Cu₂SnTe₃ (Imm2, orthorhombic)
functional: r2SCAN+rVV10
Fermi-level DOS including spin-orbit effects: 0.07 per eV per atom

antiperovskite Ba₃OSn (Pm3̄m, cubic)
functional: r2SCAN+rVV10
optical absorption per unit volume of a small spherical particle in water between 400 and 700 nm: 19 μm²/μm³
optical absorption per unit volume of a small spherical particle in water between 700 and 1350 nm: 5.5 μm²/μm³